1. Sc2TiNbGe2 [P-4m2], (001) surface plane, 14.6 Å thick: r2SCAN meta-GGA mean distance to the nearest neighbour 2.782 Å, distance between the film's outermost nuclei 12.23 Å, shortest distance between two atoms 2.761 Å
2. Zr4Ru7Ge6 [Im-3m], substitutional Pb impurity at the Ge site, 1 in every 12 substituted: r2SCAN meta-GGA density of states within about 0.4 eV of the Fermi level 0.486 states/eV per atom
3. Ti5Al2C3 MAX phase, substitutional Cr impurity at the Al site, 1 in every 8 substituted: r2SCAN meta-GGA density of states within about 0.4 eV of the Fermi level 0.396 states/eV per atom, spin polarisation near the Fermi level 1.41 %, net spin moment of the cell 3.814 μB, largest spin moment on one atom 3.749 μB
4. CoNi [C2/m], (001) surface plane, 3.8 Å thick: DFT (PBEsol) surface energy 2.60 J/m²
5. TaVMoC2 [R3m], (11-20) surface plane, 9.1 Å thick: DFT (PBEsol) work function 3.99 eV
6. Pb4SnSe5 [C2/m], (100) surface plane, 6.2 Å thick: r²SCAN+rVV10 surface energy 0.59 J/m²
7. GaAl3As4 [R3m], neutral Ga vacancy (site 2 of 2), 48-atom cell: r2SCAN meta-GGA mean outward shift of the defect site's first shell of neighbours -0.199 Å, largest shift of a host atom 0.228 Å
8. Mg2ZrFeRh4 [P4/mmm]: SOGGA density of states within about 0.4 eV of the Fermi level 0.377 states/eV per atom, spin polarisation near the Fermi level -6.05 %, largest spin moment on one atom 3.207 μB
9. Ba3Ag4Sn2 [C2/m]: r2SCAN meta-GGA elastic Debye temperature 146.8 K
10. Sr2Zn3InAl4 [P-4m2], neutral Al vacancy (site 2 of 3), 30 atoms per supercell, pure elements as reference: DFT (PBEsol) defect formation energy 1.59 eV
11. Y2FeC2 [C2/m], (001) surface plane, 11.3 Å thick: HSE06 hybrid DFT (remark: doubtful) work function 2.29 eV
12. Hf8Sn [I4/mmm]: r2SCAN meta-GGA (remark: doubtful: it includes the strain energy of another functional's geometry) energy of formation -0.10 eV per atom
13. TiNbMoS6, sheet: WC (remark: doubtful: it includes the strain energy of another functional's geometry) energy of mixing from Ti2MoS6 and Nb2MoS6 as such sheets 12.13 meV/atom
14. In2Al2AsSb3 [P3m1], (11-20) surface, 11.0 Å film: DFT (PBEsol) calculated band gap 0.90 eV
15. ordered Hf0.5Zr0.25Ti0.25Se2 [P2/m]: r²SCAN+D3(BJ) energy of formation -1.49 eV per atom
16. BaRh2F12 [P-1]: rVV10 calculated band gap 0.00 eV